LiBa2PtO6 (No. 225); DFT-r2SCAN; net moment: 0.0 μB per atom